Calculated properties

- zirconium [P6$_{3}$/mmc], N interstitial (N$_{\mathrm{i}}$), most favorable position, N 6-fold coordinated by Zr: r2SCAN meta-GGA (remark: rough, from a coarse k-mesh) relaxation volume 4.2 Å³
- a-In–Ga–Zn–O with cation ratio In:Ga:Zn = 3:1:1, In atom (bonded to 5 O; 3.46 Å from the defect) at an O vacancy holding two H (charge 0; as two H on metals; the missing O was bonded to 3 In; nearest metals In at 2.0 Å, In at 2.2 Å, In at 2.5 Å, Zn at 2.6 Å and In at 3.6 Å): HSE06 on r²SCAN geometries (remark: such values missed their lab check, which had only other elements; a learned potential made the glass) quadrupole coupling C_Q of ¹¹⁵In -331 MHz
- gas-phase oxidative addition Rh(MeCp) + HI → RhH(MeCp)I: ωB97X-D3(BJ) reaction entropy at 298 K and 1 bar -155.4 J/(mol K), zero-point contribution to the reaction enthalpy 12.6 kJ/mol
- an isolated pair of neutral Cl and K atoms, lowest electronic state found: scalar-relativistic r²SCAN energy of the next electron configuration found above the lowest (0.7 Å apart) 0.07 eV, energy of the next electron configuration found above the lowest (0.8 Å apart) 0.71 eV, energy of the next electron configuration found above the lowest (0.9 Å apart) 0.10 eV, energy of the next electron configuration found above the lowest (1 Å apart) 0.52 eV, energy of the next electron configuration found above the lowest (1.1 Å apart) 0.26 eV, energy of the next electron configuration found above the lowest (1.2 Å apart) 0.72 eV
- clean (110) surface of molybdenum, one impact of a neutral 25 eV H atom, perpendicular incidence, nominal impact point 0.1 Å from the topmost Mo, incidence axis 0.10 Å from Mo in the top layer and 1.47 Å from Mo 2.1 Å below that layer, T$_{s}$ = 0 K: r²SCAN molecular dynamics (remark: not checked against measurements; one trajectory, not a mean; leaves out the loss to the electrons, which may be larger) kinetic energy of the reflected H 24.04 eV, share of its energy that the reflected H keeps 96.2 %, exit angle of the reflected H (from the normal) 19 degrees, scattering angle of the reflected H (from its incident direction) 161 degrees
- Si(100)-(2×1) passivated with one H per dimer atom (two per dimer), etch step (*Si)2(*SiH)SiF + HF(g) + H2O(g) → (*Si)(*SiH)SiF2 + *SiH + H2O(g) (HF breaking the Si-Si back bond, with H2O as the proton's relay), surface unit cell of 1.18 nm²: HSE06-D3(BJ)//r²SCAN+rVV10 (remark: not checked against measurements) co-adsorption energy of both molecules before reaction (negative if bound) -0.81 eV, reaction energy (from the separated reactants to the separated products) -0.64 eV, reaction energy (from the separated reactants to the adsorbed products, before desorption) -0.95 eV, desorption energy of the gaseous product 0.31 eV
- zirconium trialuminide [I4/mmm], off-center Ni_Zr, tetragonal D0₂₃ phase, Pearson symbol tI16: r2SCAN meta-GGA (remark: not checked against measurements) formation energy relative to that of Ni's most stable site (extreme Al-rich limit, where a native defect costs no energy) 0.00 eV, formation energy relative to that of Ni's most stable site (extreme Zr-rich limit, where a native defect costs no energy) 2.81 eV, formation energy relative to that of Ni's most stable site (chemical potentials midway between their two extremes) 0.94 eV
- the gas-phase reaction AlCl(OH)2 → Al(OH)2 + Cl: a collision-limit estimate on ωB97M-V//PBE0-D3(BJ) (remark: not checked against measurements) log10 of an upper bound on the high-pressure rate constant in s⁻¹ (200 °C) -39.1, log10 of an upper bound on the high-pressure rate constant in s⁻¹ (300 °C) -29.4, log10 of an upper bound on the high-pressure rate constant in s⁻¹ (400 °C) -22.6
- monocation [BiF(OH)(H₂O)₃]⁺ in water solution, distorted square pyramidal, singlet: ωB97M-V/SMD//B3LYP-D4 with no outer waters Wiberg bond order from Bi to F 0.48, Wiberg bond order from Bi to hydroxide 0.72, lowest Wiberg bond order from Bi to water 0.18, highest Wiberg bond order from Bi to water 0.26
- SiO2 on Si(111) (model 2), mean line of the regular O atoms inside the amorphous SiO2 in a stack: PBEsol ΔSCF on HSE06 geometries (remark: one small model of the interface) core-level O 1s binding energy (from the valence band maximum of Si, calibrated to one measured line) 532.66 eV
- (0001) LaF$_{3}$, reaction La* + F* + Hacnac(g) → La(acnac)* + HF(g) (acnac = 4-iminopent-2-en-2-olate) at a top La atom (originally bonded to 9 F), surface unit cell of 1.33 nm²: r²SCAN+rVV10 (remark: not checked against measurements) reaction energy of the ligand's uptake 0.24 eV
- adsorbate-free Ir(111), surface Ir atom (bonded to 9 Ir, and to Mo of the adsorbate; level with the adsorbate-free surface's top heavy atom) beside intact adsorbed MoCl5, coverage 0.98 × 10¹⁴ cm⁻²: r²SCAN ΔSCF on r²SCAN+rVV10 geometries (remark: its lab check passed, but had no case like this; may be in another magnetic state) core-level Ir 4f7/2 binding energy (from the Fermi level, calibrated to one measured line) 60.31 eV, core-level Ir 4f7/2 binding-energy shift (relative to the substrate's own line) -0.50 eV, initial-state part of the Ir 4f7/2 shift (relative to the substrate's own line) -0.33 eV, final-state (screening) part of the Ir 4f7/2 shift (relative to the substrate's own line) -0.17 eV